DFT results

r²SCAN gives YMnRhGe2 (I-4m2) a largest magnetic moment from the spin density integrated over an atomic sphere of 3.57 Bohr magnetons.
r2SCAN+rVV10 predicts that TlGdMnSe3 (Cmcm) has a largest magnetic moment from the spin density integrated over an atomic sphere of 6.99 Bohr magnetons and an energy by which the best altermagnetic configuration is favored over the best non-altermagnetic one of -16 meV per magnetic atom.
r²SCAN gives Cr2Ni5Rh2 (C2/m) a largest magnetic moment from the spin density integrated over an atomic sphere of 2.49 Bohr magnetons.
r2SCAN+rVV10 predicts that Ca2Ag3USe6 (C2/m) has a largest magnetic moment from the spin density integrated over an atomic sphere of 1.42 Bohr magnetons.